Compound & System & Theory & Remark & Result \\
\hline
OH-terminated α-quartz SiO$_{2}$(0001) (9.7 geminal silanols/nm²) & etch step (*O)2SiF2 + HF(g) + NH3(g) → (*O)SiF3 + *OH + NH3(g) (HF breaking the Si-O back bond, with NH3 as the proton's relay), 1.44 nm² surface cell & ωB97M-V//r2SCAN+rVV10 & r2SCAN+rVV10 missed its lab check on barriers; a barrierless path may exist; a higher saddle may lie on the way; the saddle covers only a later part of the step; the saddle covers only part of the step & reverse barrier (from the adsorbed products) 0.24 eV \\
β-Si$_{3}$N$_{4}$(0001) (Cl: 6.0 nm⁻², NH: 6.0 nm⁻²) & etch step (*N)2(*NH)SiCl + H2O(g) → (*N)2SiCl(OH)···*NH2 (H2O adding across the Si-N back bond (to *NH)), 1.50 nm² surface cell & HSE06-D3(BJ)//r2SCAN+rVV10 with a CCSD(T) cluster correction & r2SCAN+rVV10 missed its lab check on barriers; other bonds change too; the product isn't quite the equation's & reverse barrier 1.59 eV \\
near-interface Si-N bond (regular, non-defective) in Si$_{3}$N$_{4}$ on polar-face Al$_{0.25}$Ga$_{0.75}$N & 1.1 Å into the amorphous Si3N4 from interface 2, the N face, (000-1), of Al0.25Ga0.75N against Si3N4, total charge 0, reaction: Si-N + H2O → Si-OH + H-N & DFT (r2SCAN) & one path at one site in one model; the bonds that change differ from those named; an end point may not be fully relaxed; may include a change elsewhere in the stack; more than one step, with one saddle converged; the path dips below its end; not checked against measurements & reverse barrier 2.01 eV \\
near-interface Si dangling bond backed by three O, SiO$_{2}$ on Si$_{0.75}$Ge$_{0.25}$(001) strained to Si & 3.6 Å into the amorphous SiO2 from interface 2, total charge 0, reaction: Si• + H2O → Si-OH + H & HISS & one path at one site in one model; the bonds that change differ from those named; the released atom ends up bonded, not free; not checked against measurements & reverse barrier 2.18 eV \\